r2SCAN+rVV10 predicts that PSe (space group C2/m, #12) has an average electron effective mass of 0.31 mₑ.
r2SCAN gives Pb2Ge(SeO3)4 (space group P21/c, #14) an average electron effective mass of 1.20 mₑ.
r2SCAN gives Cs3SrAg2(SCN)7 (space group I-42m) an average electron effective mass of 2.10 mₑ.
r2SCAN predicts that K2ThGe2O6 (space group C2/m) has an average electron effective mass of 1.30 mₑ.
r2SCAN+rVV10 gives C9H12ClCuN5O6 (space group P-1, #2) an average electron effective mass of 6.00 mₑ.
r2SCAN predicts that NaScB14 (space group Imma, #74) has an average electron effective mass of 0.37 mₑ.
r2SCAN gives Zr2Pd2InBi (space group I-42d, #122) an average electron effective mass of 0.60 mₑ.
r2SCAN gives CsKPtF6 (space group P-31c, #163) an average electron effective mass of 21.00 mₑ.
r2SCAN gives Y3PdO6 (space group R-3, #148) an average electron effective mass of 12.00 mₑ.
r2SCAN+rVV10 gives Pb3SnTe4 (space group P4/mmm, #123) an average electron effective mass of 0.20 mₑ.
r2SCAN predicts that Cs2NaSc3F12 (space group R-3m, #166) has an average electron effective mass of 5.20 mₑ.
r2SCAN+rVV10 predicts that C10H10CdCl4N2 (space group C2/c, #15) has an average electron effective mass of 13.00 mₑ.
r2SCAN+rVV10 predicts that C7H16N8O4S2 (space group C2, #5) has an average electron effective mass of 13.00 mₑ.
r2SCAN+U+rVV10 predicts that CsScCrCl6 (space group C2) has an average electron effective mass of 23.00 mₑ.
r2SCAN+U predicts that Li2CrO3 (space group C2/c, #15) has an average electron effective mass of 8.10 mₑ.
r2SCAN+rVV10 gives H9Si3N (space group P-1) an average electron effective mass of 0.71 mₑ.